{"formula": "AuAlO2", "sg": "R3m", "xc": "PBEsol", "formation energy [eV/atom]": -1.36}